Computed values

Formula, Case, Method, Remark, Maxwellian EII rate coefficient at kT_e = 2 eV [m³/s], Maxwellian EII rate coefficient at kT_e = 3 eV [m³/s], Maxwellian EII rate coefficient at kT_e = 5 eV [m³/s], Maxwellian EII rate coefficient at kT_e = 10 eV [m³/s]
gaseous Ca(O2CH), name: (formato)calcium, binary-encounter-Bethe (BEB) theory on Hartree-Fock orbitals with an ωB97M-V threshold, not checked against measurements, 3.6e-15, 1.2e-14, 3.4e-14, 9.5e-14